Simulation summary

Task: estimate the LDA result for Fe1 P2 S6 V1 in C2 ((001) plane strained biaxially by -1%).
Answer: magnetic moment per atom 0.10 μB/atom

Task: estimate the PBEsol result for Cd1 Te2 Zn1 in P-4m2 (uniaxial [100] strain of -0.5%).
Answer: c-axis length 6.340 Å, calculated density 5.816 g cm⁻³, average nearest-neighbor distance ⟨d_NN⟩ 2.682 Å, distance from cadmium to the closest atom in its first coordination shell 2.793 Å, largest Cd–ligand distance in the first coordination shell 2.794 Å and ⟨ε_⊥⟩ 0.156 %

Task: estimate the LDA result for Mo1 S1 Se1 in P-6m2 (under +1.8% shear between [1-100] and [11-20]).
Answer: elastic strain energy 1.558 meV/atom and shear stress component 1.500 GPa

Q: What does PBE give for Cs5Cl4I in P4/mmm (remark: without LO-TO splitting)?
A: The highest Γ-point phonon frequency is 139 cm⁻¹.

Q: What does PBEsol give for Hf2 Nb1 Si4 Ta1 in Pmmm (remark: without LO-TO splitting)?
A: The highest Γ-point phonon frequency is 366 cm⁻¹.

Q: What does PBE give for wurtzite CdTe in P63mc?
A: The calculated density is 5.552 g cm⁻³, the average nearest-neighbor distance ⟨d_NN⟩ is 2.855 Å, the cell length a is 4.658 Å, the c-axis length is 7.640 Å and the average Te-site bond length (4 nearest neighbors) is 2.857 Å.
As measured, CdTe (P63mc) has a density of 5.9 g/cm³ (wurtzite, 300 K) and a = 4.6, c = 7.5 Å (wurtzite).

Task: estimate the PBE result for Al1 Co1 in P63/mmc.
Answer: magnetic moment per atom 0.31 μB/atom

Task: estimate the PBE result for Ge1 Mn6 Sn1 in P4/mmm (uniaxial [100] strain of +1%) (remark: not the ground state).
Answer: calculated band-gap energy 0.00 eV

Task: estimate the HSE06@PBE result for a nanosheet of Mo2 S1 Se3 (uniaxial strain of +3% parallel to the shortest primitive vector) (remark: doubtful).
Answer: electron affinity (EA) 3.42 eV

Q: What does PET-MAD-S 1.6 (machine-learned potential) give for Ge4 Se1 Sn4 Te7 in Cm?
A: The bulk modulus is 26 GPa.

Q: What does PBE0@PBE give for Li2 Nb1 O6 Ta1 in R-3 ((0001) plane strained biaxially by +3%)?
A: The calculated minimum direct band gap is 5.385 eV.

Task: estimate the PBE result for BiScO3 in R3m (at 5 GPa).
Answer: average high-frequency dielectric constant 5.543, static refractive index n(0) averaged over directions 2.354 and refractive index difference n_e − n_o -0.093

Task: estimate the PBEsol result for Hf1 O8 Zr3 in P-4m2 (under +4.5% shear between [001] and [110]).
Answer: average nearest-neighbor distance ⟨d_NN⟩ 2.067 Å, distance from oxygen to the closest atom in its first coordination shell 2.057 Å and largest O–ligand distance in the first coordination shell 2.075 Å

Q: What does r2SCAN+rVV10 give for In2 N5 Sc2 Y1 in Cm ((001) plane strained biaxially by +2%)?
A: The electron effective mass is 0.51 m_e.

Task: estimate the PBE result for Br1 Cl1 H2 Sr2 in P4mm (under +6.75% shear between [110] and [001]).
Answer: calculated minimum direct band gap 3.813 eV

Task: estimate the r²SCAN result for rock-salt ZnO in Fm-3m.
Answer: ΔH_f -1.56 eV atom⁻¹
When ZnO (P63mc) is measured, the formation enthalpy is -83.17 kcal/mol (powder, 298 K, inactive, BET 0.5 m2/g).